DFT results

compound & space group & system & functional & remark & highest-frequency Γ mode without LO–TO splitting [cm^-1] \\
\hline
YGaN$_{2}$ & P2/m & keeping the ScGaN$_{2}$ lattice & r²SCAN & without LO-TO splitting & 847 \\
ScGeIO$_{6}$ & P312 & - & HSE & without LO-TO splitting & 699 \\
ordered W$_{0.5}$Mo$_{0.5}$Si & P4mm & - & PET-OMAD-S (machine-learned potential) & without LO-TO splitting & 369 \\
Fr$_{2}$ZnF$_{4}$ & I4/mmm & - & HSEsol+SOC & without LO-TO splitting & 407 \\
MgCdSeTe & R3m & - & GGA-PBEsol & without LO-TO splitting & 245 \\
Ti3InAl2 & P4/mmm & - & PET-OMAD-S (machine-learned potential) & without LO-TO splitting & 315 \\
CaMg$_{3}$H$_{4}$As$_{4}$ & P2 & - & vdW-DF-cx & without LO-TO splitting & 1932 \\
ZrW3Se7Te & P3m1 & - & rVV10 & without LO-TO splitting & 280 \\
TaWMo$_{2}$P$_{4}$ & Fmm2 & - & PET-OMat-S (machine-learned potential) & without LO-TO splitting & 425 \\
ordered Sn$_{0.25}$Ge$_{0.75}$ & Cmcm & - & r²SCAN & without LO-TO splitting & 272 \\
PtAsTe & Pmn21 & - & MACE-MPA-0 (machine-learned potential) & without LO-TO splitting & 203 \\
Ca3Cd & Pm-3m & - & HSE & without LO-TO splitting & 204 \\
wurtz-stannite MgCu$_{2}$SiSe$_{4}$ & - & +2.4% [010] uniaxial strain, lateral dimensions fixed & r²SCAN & without LO-TO splitting & 403 \\
CsMgBiBr$_{6}$ & P312 & - & AM05 & doubtful: it relaxed to a cell whose proportions differ from the given one's by over 8%; without LO-TO splitting & 261 \\
Zr$_{3}$PdAu$_{5}$Al$_{3}$ & Imm2 & - & EAM (force field) & without LO-TO splitting & 207 \\
KNaCdTe$_{2}$ & I-4m2 & - & vdW-DF3-opt1 & without LO-TO splitting & 213 \\